Simulation summary

crystal & case & functional & remark & result \\
\hline
Sr-Zr codoped zincblende AlN with 8.33% and 8.33% of the cations replaced, respectively & 0 GPa, Al₄₀Sr₄Zr₄N₄₈ quasirandom supercell, single configuration & HSE06 on r²SCAN+rVV10 geometries & this method missed its lab check & calculated band-gap energy (counting any defect levels) 3.02 eV \\
scandium-doped ZrO₂ in the polar Pca2_1 phase, Sc on 12.5% of cation sites with compensating V_O on 3.12% of O sites & (111) thin film, in-plane biaxial strain 0%, one Zr₂₈Sc₄O₆₂ quasirandom supercell, homogeneous ferroelectric switching with the path passing through the tetragonal polymorph & HSE06 on r²SCAN+rVV10 geometries & the polar phase is strongly distorted & calculated band-gap energy (at the transition state) 5.36 eV \\
perovskite SrZrO₃ supercell of 8 formula units with 1 Zr replaced by In and another 1 by Nb & most stable ordering identified (P1̄), optimized at zero stress & DD-PBE0 on r²SCAN+rVV10 geometries & not checked against measurements & calculated band-gap energy 4.68 eV \\
strontium-doped Hf₀.₅Zr₀.₅O₂ in the polar Pca2_1 phase, Sr on 3.12% of cation sites with compensating V_O on 1.56% of O sites & epitaxial constraint: polar phase (111), biaxial strain +1%, orientation of lowest energy for this phase, 1 SQS, Zr₁₆Hf₁₅SrO₆₃ & HSE06 on r²SCAN+rVV10 geometries & not checked against measurements & calculated band-gap energy (counting any defect levels) 5.15 eV \\
rock-salt MgO with 2 Sc and 2 Li on Mg sites in a 16-formula-unit supercell & most stable ordering identified (C2/m), optimized at zero stress & DD-PBE0 on r²SCAN+rVV10 geometries & not checked against measurements & calculated band-gap energy 7.64 eV \\
3R-like WSi₂N₄ homobilayer with the stacking sequence AbBcBbA BcCaCcB & 8 GPa out-of-plane compression, bottom-to-top site notation, anions capitalized & rev-vdW-DF2 with spin-orbit coupling & not checked against measurements & calculated band-gap energy 1.54 eV \\
Sr:Hf₀.₅Zr₀.₅O₂, monoclinic P21/c, with Sr on 3.12% of cation sites, compensating V_O on 1.56% and uncompensated V_O on 1.56% of O sites & 0 GPa, Zr₁₆Hf₁₅SrO₆₂ quasirandom supercell, single configuration & HSE06 & not checked against measurements & calculated band-gap energy (counting any defect levels) 1.98 eV \\
P21/c Hf₀.₅Zr₀.₅O₂ with 3.12% of the cations replaced by Ge and 3.12% by Ce & 0 GPa, Hf₁₅Zr₁₅GeCeO₆₄ quasirandom supercell, single configuration & LDA & not checked against measurements & calculated band-gap energy (counting any defect levels) 2.26 eV \\
parallel bilayer of H-WTe2 on ZrS2 in AbC AbA stacking & stacking written from the bottom layer up, anion sites capitalized, lattice mismatch fully accommodated by strain & r²SCAN+rVV10 & not checked against measurements; rough, as the gap is nearly or fully closed & calculated band-gap energy 0.00 eV \\
layered hexagonal (held flat) Al0.67Sc0.33N with As on 8.33% of the anion sites & stress-free, one quasi-random Al32Sc16N44As4 cell & HSE06 on r²SCAN+rVV10 geometries & this method missed its lab check & calculated band-gap energy (counting any defect levels) 1.82 eV \\
bilayer of WSiGeN4 (N-Ge-N-W-N-Si-N from the bottom) on MoSi2N4 in AbBcBbA CaAbAaC stacking & stacking written from the bottom layer up, anion sites capitalized, lattice mismatch fully accommodated by strain & rev-vdW-DF2 with spin-orbit coupling & not checked against measurements & calculated band-gap energy 1.53 eV \\
wurtzite ZnS with Ca on 8.33% of the cation sites & stress-free, one quasi-random Zn44Ca4S48 cell, uniform polarization reversal through the layered hexagonal structure & HSE06 on r²SCAN+rVV10 geometries & - & calculated band-gap energy (at the transition state) 2.69 eV \\
polar orthorhombic (Pca21) ZrO2 with Ca on 6.25% of the cation sites and Ta on 12.5% of the cation sites & stress-free, one quasi-random Zr26Ta4Ca2O64 cell, lowest unconstrained path found for polarization reversal in 32 formula units & HSE06 on r²SCAN+rVV10 geometries & - & calculated band-gap energy (at the transition state) 5.29 eV \\
wurtzite Zn0.67Mg0.33O with S on 8.33% of the anion sites & stress-free, one quasi-random Zn32Mg16O44S4 cell, lowest unconstrained path found for polarization reversal in 48 formula units & HSE06 on r²SCAN+rVV10 geometries & - & calculated band-gap energy (at the transition state) 3.11 eV \\
antipolar orthorhombic (Pbca) HfO2 with N on 3.12% of the anion sites and compensating vacancies on 1.56% of the O sites & clamped to the polar phase's (001) plane at 0% biaxial strain, in its own lowest orientation, Hf32O61N2 cell & LDA & not checked against measurements & calculated band-gap energy (counting any defect levels) 3.29 eV \\
vacancy-compensated Ga-doped ZrO₂ in the antipolar Pbca structure, 6.25% Ga on cation sites, 1.56% V_O on O sites & epitaxial constraint: polar phase (001), biaxial strain +2%, orientation of lowest energy for this phase, 1 SQS, Zr₃₀Ga₂O₆₃ & r2SCAN & not checked against measurements & calculated band-gap energy (counting any defect levels) 4.07 eV \\
SnSSe/SnSe₂ heterobilayer (top/bottom) in AbC/AcB stacking, upper layer Se-Sn-S bottom to top & stacking written from the bottom layer up, anion sites capitalized, lattice mismatch fully accommodated by strain & HSE06 on r²SCAN+rVV10 geometries & not checked against measurements & calculated band-gap energy 1.38 eV \\
polar orthorhombic (Pca21) ZrO2 & (101) film at -3% biaxial strain, uniform polarization reversal with oxygen crossing the cation planes, through Pbcm & HSE06 on r²SCAN+rVV10 geometries & - & calculated band-gap energy (at the transition state) 5.56 eV \\
Y,H-codoped t-HfO₂ (P42/nmc) with 3.12% Y on the cation sublattice and 1.56% H on the anion sublattice & 0 GPa, Hf₃₁YO₆₃H quasirandom supercell, single configuration & LDA & not checked against measurements & calculated band-gap energy (counting any defect levels) 4.30 eV \\
8-formula-unit perovskite CaTiO₃ supercell with 1 K for Ca and 1 Ta for Ti & one special quasirandom structure, stress-free, space group P1 & DD-PBE0 on r²SCAN+rVV10 geometries & not checked against measurements & calculated band-gap energy 3.85 eV \\
antipolar orthorhombic (Pbca) ZrO2 with Al on 6.25% of the cation sites and compensating vacancies on 1.56% of the O sites, with the dopants filling adjacent cation planes in turn, normal to the polar phase's b axis & stress-free, Zr30Al2O63 cell & HSE06 on r²SCAN+rVV10 geometries & not checked against measurements & calculated band-gap energy (counting any defect levels) 5.21 eV \\
rock salt ZnO with Y on 8.33% of the cation sites and compensating vacancies on 4.17% of the cation sites & stress-free, one quasi-random Zn42Y4O48 cell & HSE06 on r²SCAN+rVV10 geometries & this method missed its lab check & calculated band-gap energy (counting any defect levels) 3.05 eV \\
(Li, Al) co-doped layered hexagonal ZnO with 16.7% Li and 16.7% Al on the cation sites, layers held flat & 0 GPa, Zn₃₂Li₈Al₈O₄₈ quasirandom supercell, single configuration & HSE06 on r²SCAN+rVV10 geometries & this method missed its lab check & calculated band-gap energy (counting any defect levels) 2.66 eV \\
bilayer of GaSe-type Ga2SSe (Se-Ga-Ga-S from the bottom) on GaSe in AbbA BccB stacking & stacking written from the bottom layer up, anion sites capitalized, lattice mismatch fully accommodated by strain & HSE06 on r²SCAN+rVV10 geometries & not checked against measurements & calculated band-gap energy 2.57 eV \\
aluminum-doped Hf₀.₇₅Zr₀.₂₅O₂ in the polar Pca2_1 phase, Al on 6.25% of cation sites with compensating V_O on 1.56% of O sites & stress-free boundary conditions, one quasirandom Hf₂₃Zr₇Al₂O₆₃ simulation cell, whole-cell polarization switching that swaps polar and spacer layers & HSE06 on r²SCAN+rVV10 geometries & - & calculated band-gap energy (at the transition state) 5.40 eV \\
indium-doped ZrO₂ in the polar Pca2_1 phase, In on 6.25% of cation sites with compensating V_O on 1.56% of O sites & epitaxial constraint: polar phase (111), biaxial strain +2%, orientation of lowest energy for this phase, 1 SQS, Zr₃₀In₂O₆₃ & HSE06 on r²SCAN+rVV10 geometries & not checked against measurements & calculated band-gap energy (counting any defect levels) 5.00 eV \\
rock salt Al0.75Sc0.25N with Zn on 4.17% of the cation sites and Zr on 4.17% of the cation sites & stress-free, one quasi-random Al32Sc12Zr2Zn2N48 cell & HSE06 on r²SCAN+rVV10 geometries & this method missed its lab check & calculated band-gap energy (counting any defect levels) 2.66 eV \\
polar orthorhombic (Pca21) HfO2 with Gd on 12.5% of the cation sites and F on 6.25% of the anion sites & stress-free, one quasi-random Hf28Gd4O60F4 cell, lowest unconstrained path found for polarization reversal in 32 formula units & HSE06 on r²SCAN+rVV10 geometries & 4f levels left out & calculated band-gap energy (at the transition state) 5.98 eV \\
polar orthorhombic Hf₀.₅Zr₀.₅O₂ (space group Pca2_1) with 12.5% of the cations replaced by Gd and 6.25% of the anions replaced by F & stress-free boundary conditions, one quasirandom Hf₁₄Zr₁₄Gd₄O₆₀F₄ simulation cell, whole-cell polarization switching that swaps polar and spacer layers & HSE06 on r²SCAN+rVV10 geometries & 4f levels left out & calculated band-gap energy (at the transition state) 5.71 eV \\
barium-doped ZrO₂ in the polar Pca2_1 phase, Ba on 6.25% of cation sites with compensating V_O on 3.12% of O sites & (111) film, -2% biaxial strain, Zr₃₀Ba₂O₆₂ SQS cell, homogeneous polarization switching via Pbcm with O crossing the cation planes & HSE06 on r²SCAN+rVV10 geometries & - & calculated band-gap energy (at the transition state) 4.94 eV \\
GaN (wurtzite), Be content 25% and Zr content 25% of cation sites & 0 GPa, Ga₂₄Be₁₂Zr₁₂N₄₈ quasirandom supercell, single configuration & HSE06 on r²SCAN+rVV10 geometries & this method missed its lab check & calculated band-gap energy (counting any defect levels) 3.18 eV \\
perovskite BaTiO3 with 1 Na for Ba and 1 Ta for Ti in 8 formula units & one quasi-random cell, stress-free, space group Cm & HSE06 on r²SCAN+rVV10 geometries & not checked against measurements & calculated band-gap energy 3.74 eV \\